Calculated properties

a single Na adatom on θ-TaN(0001), with a full layer of NH in the places of the next N
functional: rev-vdW-DF2
remark: an idealized termination
nearest-neighbor H distance at the saddle point of the minimum-barrier hop: 2.20 Å
saddle-point height over the outermost atom of the clean surface, lowest-energy hopping path: 0.75 Å
Bader charge in the transition state (TS) of the easiest hop: 0.81 e
magnitude of the adatom's Hirshfeld spin moment at the transition state of the lowest-barrier hop: 0.00 μB